LDA predicts that Cd6S2SeTe3 (Cm) has an electron effective mass m* of 0.06 mₑ.

PBE+D3(BJ) gives SnGeSiN4 (Pm) (ε_[100] = +1%, uniaxial) an electron effective mass m* of 0.30 mₑ.

GGA-PBEsol predicts that Ga4Al2P3As3 (Pm) (remark: doubtful) has an electron effective mass m* of 0.12 mₑ.

r²SCAN predicts that zinc-blende GaN (F-43m) has an electron effective mass m* of 0.17 mₑ. When it is measured, the electron mass is 0.15 m_e (zincblende).

LDA gives MgZnSi2N4 (P2_1) (ε_[001] = -3%, uniaxial) an electron effective mass m* of 0.36 mₑ.

GGA-PBE gives Ge4SSeTe2 (C2/m) (remark: doubtful: the gap is so narrow that the bands may be inverted) an electron effective mass m* of 0.11 mₑ.

r²SCAN gives Y3Sc2InN6 (P2/m) an electron effective mass m* of 0.31 mₑ.

GGA-PBEsol predicts that LiCaBi (F-43m) has an electron effective mass m* of 0.15 mₑ.

PBE+D3(BJ) predicts that HgZnS2 (P63mc) (+0.75% uniaxial strain along [1-100]) has an electron effective mass m* of 0.09 mₑ.

GGA-PBE predicts that ordered Cd0.5Zn0.5Te (Pmm2) ((001) in-plane biaxial strain of +0.5%) has an electron effective mass m* of 0.06 mₑ.

LDA+U gives Li2PbTiO4 (I-4m2) (2 GPa) (remark: doubtful) an electron effective mass m* of 0.88 mₑ.

GGA-PBE gives normal spinel magnesium gallate ((001) in-plane biaxial strain of +2%) an electron effective mass m* of 0.28 mₑ.

GGA-PBEsol predicts that GaAl2B3N6 (Cm) (ε_[100] = -1.5%, uniaxial) has an electron effective mass m* of 0.60 mₑ.

mBJ predicts that ZrSnPtSe6 (R3) has an electron effective mass m* of 1.41 mₑ.

AM05 predicts that KYTi2O6 (P4/mmm) (at 1.5 GPa) has an electron effective mass m* of 0.55 mₑ.

r²SCAN gives ordered Mg0.75Zn0.25O (Pm-3m) (shear strain of +0.75% between the [001] and [110] directions) an electron effective mass m* of 0.30 mₑ.

RPBE+D3 predicts that lithium thiophosphate (I-42m) (ε_[110] = +1%, uniaxial) (remark: doubtful) has an electron effective mass m* of 1.28 mₑ.

r²SCAN gives cesium sodium yttrium fluoride (Fm-3m) an electron effective mass m* of 0.46 mₑ.

GGA-PBE predicts that Pb2SbNbO6 (Amm2) (remark: doubtful) has an electron effective mass m* of 0.60 mₑ.

GGA-PBEsol predicts that Cs2Pt3S2Se2 (Fmm2) (+2% biaxial strain in the (001) plane) (remark: doubtful) has an electron effective mass m* of 1.03 mₑ.

optB88-vdW predicts that CdMg4S3Se2 (R3m) has an electron effective mass m* of 0.22 mₑ.

GGA-PBE predicts that Sr2SbCl (P3m1) has an electron effective mass m* of 0.28 mₑ.

r2SCAN+rVV10 predicts that BN (Fmm2) (-3% uniaxial strain along [010]) has an electron effective mass m* of 0.44 mₑ.

GGA-PBEsol gives BST50 (P4mm) (+3% (001) biaxial strain, out-of-plane dimension fixed) an electron effective mass m* of 0.62 mₑ.

GGA-PBEsol predicts that Mg2CdCaTe4 (Cm) has an electron effective mass m* of 0.18 mₑ.

vdW-DF-cx gives ordered Ge0.5Si0.5C (P-6m2) (ε_[0001] = -0.5%, uniaxial) an electron effective mass m* of 0.38 mₑ.

LDA predicts that KLiNb2O6 (R3) has an electron effective mass m* of 1.35 mₑ.

GGA-PBEsol gives Zr7P4O8 (P-1) an electron effective mass m* of 1.09 mₑ.

GGA-PBEsol predicts that defect chalcopyrite mercury thiogallate (ε_[001] = +2%, uniaxial) has an electron effective mass m* of 0.18 mₑ.

GGA-PBE gives GaAl5As6 (Pmm2) ((001) in-plane biaxial strain of -1.5%) an electron effective mass m* of 0.34 mₑ.

r2SCAN+D3(BJ) gives ordered In0.5Ga0.5S (Pm) an electron effective mass m* of 0.23 mₑ.

revTPSS gives WGeSi2O8 (P3m1) an electron effective mass m* of 1.69 mₑ.